First-principles data

Calculations on orthorhombic K1 Li1 Na1 Rb1 Te2 in Pmm2, No. 25 with r2SCAN yield an electron effective mass of 0.26 m₀.
Calculations on monoclinic Ge3 S1 Sn2 Te4 in Cm, No. 8 with mBJ yield an electron effective mass of 0.27 m₀.
With HSE06+D3, we obtain for monoclinic S1 Se3 Si2 in C2/m, No. 12 an electron effective mass of 0.86 m₀.
Calculations on monoclinic Mg6 S5 Se1 in Pm, No. 6 with r2SCAN yield an electron effective mass of 0.27 m₀.
Calculations on monoclinic O2 Sb2 Se3 Sr2 in C2/m, No. 12 with PBEsol yield an electron effective mass of 0.29 m₀.
With r2SCAN+D3(BJ), we obtain for a sheet of LaH2Cl in R-3m (1 layer) an electron effective mass of 1.71 m₀.
With HLE16, we obtain for Pb6S5Te in C2/m (remark: doubtful) an electron effective mass of 0.26 m₀.
With PBEsol, we obtain for monoclinic Cd3 S3 Te1 Zn1 in Cm, No. 8 (remark: doubtful: the gap is so narrow that the bands may be inverted) an electron effective mass of 0.09 m₀.
Calculations on rhombohedral Ba1 Br1 P1 Sr1 in R3m, No. 160 with LDA yield an electron effective mass of 0.48 m₀.
With TPSS, we obtain for Sc2In2Al3N7 in Cm an electron effective mass of 0.82 m₀.
With LDA, we obtain for a sheet of CrSeI in P21/m (2 layers) (remark: doubtful) an electron effective mass of 0.46 m₀.
Calculations on monoclinic Ca2 N3 Nb1 in C2/c, No. 15 with MS1 yield an electron effective mass of 0.56 m₀.
With r2SCAN+D3(BJ), we obtain for Sr3Ca3Ga4P8 in C2 an electron effective mass of 0.43 m₀.
With PBEsol, we obtain for monoclinic Br1 Cu1 I2 in P2<sub>1</sub>/m, No. 11 an electron effective mass of 1.83 m₀.
With r2SCAN+D3(BJ), we obtain for monoclinic Ba1 F1 Sb1 Se2 in P2<sub>1</sub>/c, No. 14 (remark: doubtful: differences from other cells or methods may come from unequal k-meshes, smearings or other settings) an electron effective mass of 0.41 m₀.
Calculations on LuWN3 in C2/c with r2SCAN yield an electron effective mass of 1.40 m₀.